Calculations on gaseous WF5(NiPr2) (name: (diisopropylamido)pentafluorotungsten) with binary-encounter-Bethe (BEB) theory on G0W0 levels//ωB97X-D3(BJ) (remark: not checked against measurements) yield a total electron-impact ionization cross section Q_ion(12 eV) of 0.177 Å², a total electron-impact ionization cross section Q_ion(15 eV) of 1.42 Å², a total electron-impact ionization cross section Q_ion(20 eV) of 6.75 Å², a total electron-impact ionization cross section Q_ion(30 eV) of 15.9 Å², a total electron-impact ionization cross section Q_ion(50 eV) of 24.6 Å² and a total electron-impact ionization cross section Q_ion(70 eV) of 27.5 Å².
Calculations on gaseous CHF2I (name: difluoroiodomethane) with binary-encounter-Bethe (BEB) theory on G0W0 levels//ωB97X-D3(BJ) (remark: not checked against measurements) yield a total electron-impact ionization cross section Q_ion(12 eV) of 0.544 Å², a total electron-impact ionization cross section Q_ion(15 eV) of 1.68 Å², a total electron-impact ionization cross section Q_ion(20 eV) of 3.48 Å², a total electron-impact ionization cross section Q_ion(30 eV) of 6.28 Å², a total electron-impact ionization cross section Q_ion(50 eV) of 8.59 Å² and a total electron-impact ionization cross section Q_ion(70 eV) of 9.15 Å².
Calculations on gaseous GeH3(iPr) (name: isopropylgermane) with binary-encounter-Bethe (BEB) theory on G0W0 levels//ωB97X-D3(BJ) (remark: not checked against measurements) yield a total electron-impact ionization cross section Q_ion(12 eV) of 0.257 Å², a total electron-impact ionization cross section Q_ion(15 eV) of 1.87 Å², a total electron-impact ionization cross section Q_ion(20 eV) of 5.22 Å², a total electron-impact ionization cross section Q_ion(30 eV) of 9.90 Å², a total electron-impact ionization cross section Q_ion(50 eV) of 13.3 Å² and a total electron-impact ionization cross section Q_ion(70 eV) of 13.7 Å².
With binary-encounter-Bethe (BEB) theory on G0W0 levels//ωB97X-D3(BJ), we obtain for gaseous PH (name: phosphorus monohydride) (remark: not checked against measurements) a total electron-impact ionization cross section Q_ion(12 eV) of 0.350 Å², a total electron-impact ionization cross section Q_ion(15 eV) of 1.16 Å², a total electron-impact ionization cross section Q_ion(20 eV) of 2.26 Å², a total electron-impact ionization cross section Q_ion(30 eV) of 3.64 Å², a total electron-impact ionization cross section Q_ion(50 eV) of 4.38 Å² and a total electron-impact ionization cross section Q_ion(70 eV) of 4.31 Å².
Calculations on gaseous ZrCl4(py) (name: tetrachloro(pyridine)zirconium) with binary-encounter-Bethe (BEB) theory on G0W0 levels//ωB97X-D3(BJ) (remark: not checked against measurements) yield a total electron-impact ionization cross section Q_ion(12 eV) of 0.631 Å², a total electron-impact ionization cross section Q_ion(15 eV) of 4.75 Å², a total electron-impact ionization cross section Q_ion(20 eV) of 11.9 Å², a total electron-impact ionization cross section Q_ion(30 eV) of 21.8 Å², a total electron-impact ionization cross section Q_ion(50 eV) of 29.5 Å² and a total electron-impact ionization cross section Q_ion(70 eV) of 31.0 Å².
Calculations on gaseous Mg(CF3)Cl (name: chloro(trifluoromethyl)magnesium) with binary-encounter-Bethe (BEB) theory on G0W0 levels//ωB97X-D3(BJ) (remark: not checked against measurements) yield a total electron-impact ionization cross section Q_ion(12 eV) of 0.0512 Å², a total electron-impact ionization cross section Q_ion(15 eV) of 1.04 Å², a total electron-impact ionization cross section Q_ion(20 eV) of 3.15 Å², a total electron-impact ionization cross section Q_ion(30 eV) of 6.58 Å², a total electron-impact ionization cross section Q_ion(50 eV) of 9.69 Å² and a total electron-impact ionization cross section Q_ion(70 eV) of 10.6 Å².
With binary-encounter-Bethe (BEB) theory on Hartree-Fock orbitals with an ωB97M-V threshold, we obtain for gaseous NEt2 (name: diethylaminyl radical) (remark: not checked against measurements) a total electron-impact ionization cross section Q_ion(12 eV) of 0.284 Å².
Calculations on gaseous InMeCl2 (name: dichloro(methyl)indium) with binary-encounter-Bethe (BEB) theory on G0W0 levels//ωB97X-D3(BJ) (remark: not checked against measurements) yield a total electron-impact ionization cross section Q_ion(12 eV) of 0.268 Å², a total electron-impact ionization cross section Q_ion(15 eV) of 2.13 Å², a total electron-impact ionization cross section Q_ion(20 eV) of 5.53 Å², a total electron-impact ionization cross section Q_ion(30 eV) of 9.88 Å², a total electron-impact ionization cross section Q_ion(50 eV) of 13.4 Å² and a total electron-impact ionization cross section Q_ion(70 eV) of 14.1 Å².
Calculations on gaseous InCl3(NMe3) (name: trichloro(trimethylamine)indium) with binary-encounter-Bethe (BEB) theory on G0W0 levels//ωB97X-D3(BJ) (remark: not checked against measurements) yield a total electron-impact ionization cross section Q_ion(12 eV) of 0.523 Å², a total electron-impact ionization cross section Q_ion(15 eV) of 3.42 Å², a total electron-impact ionization cross section Q_ion(20 eV) of 9.02 Å², a total electron-impact ionization cross section Q_ion(30 eV) of 17.0 Å², a total electron-impact ionization cross section Q_ion(50 eV) of 23.6 Å² and a total electron-impact ionization cross section Q_ion(70 eV) of 24.9 Å².
Calculations on gaseous InCl3(py) (name: trichloro(pyridine)indium) with binary-encounter-Bethe (BEB) theory on Hartree-Fock orbitals with an ωB97M-V threshold (remark: not checked against measurements) yield a total electron-impact ionization cross section Q_ion(12 eV) of 0.619 Å² and a total electron-impact ionization cross section Q_ion(15 eV) of 3.58 Å².
With binary-encounter-Bethe (BEB) theory on G0W0 levels//ωB97X-D3(BJ), we obtain for gaseous SnCl4(OMe2) (name: tetrachloro(dimethyl ether)tin) (remark: not checked against measurements) a total electron-impact ionization cross section Q_ion(12 eV) of 0.193 Å², a total electron-impact ionization cross section Q_ion(15 eV) of 3.09 Å², a total electron-impact ionization cross section Q_ion(20 eV) of 8.90 Å², a total electron-impact ionization cross section Q_ion(30 eV) of 17.0 Å², a total electron-impact ionization cross section Q_ion(50 eV) of 23.5 Å² and a total electron-impact ionization cross section Q_ion(70 eV) of 24.7 Å².
With binary-encounter-Bethe (BEB) theory on G0W0 levels//ωB97X-D3(BJ), we obtain for gaseous BrF (name: bromine monofluoride) (remark: not checked against measurements) a total electron-impact ionization cross section Q_ion(12 eV) of 0.0329 Å², a total electron-impact ionization cross section Q_ion(15 eV) of 0.563 Å², a total electron-impact ionization cross section Q_ion(20 eV) of 1.55 Å², a total electron-impact ionization cross section Q_ion(30 eV) of 3.09 Å², a total electron-impact ionization cross section Q_ion(50 eV) of 4.50 Å² and a total electron-impact ionization cross section Q_ion(70 eV) of 4.90 Å².